Simulation summary

According to LAK on r²SCAN geometries, an O atom (bonded to 1 In, 2 Ga and 1 Zn; to 1 In, 1 Ga and 1 Zn without the defect; 3.24 Å from the defect) at interstitial H (charge -1; as a hydroxyl; nearest metals Ga at 2.5 Å, Zn at 2.5 Å, Zn at 2.6 Å, Ga at 2.7 Å and In at 2.9 Å) in amorphous In-Ga-Zn-O (In:Ga:Zn = 1:3:2) (remark: such values missed their lab check; a learned potential made the glass; metals trap two of the electrons, and in HSE06 such forms are almost never as stable as charge +1; includes a lasting rearrangement of the glass; the sign means little, as η is near 1) has a ¹⁷O quadrupolar coupling constant C_Q of -1.62 MHz. According to r²SCAN, the point defect F$_{\mathrm{i}}$ in iridium monosilicide [Pnma, #62] (F on the Si site with the host atom pushed off it, p(F$_{2}$) = 1 bar, assuming no compound formation) (remark: not checked against measurements) has a log10 of the equilibrium concentration of dissolved F in atoms per host atom at 100 °C of -11.0, a log10 of the equilibrium concentration of dissolved F in atoms per host atom at 400 °C of -8.0 and a log10 of the equilibrium concentration of dissolved F in atoms per host atom at 800 °C of -6.6.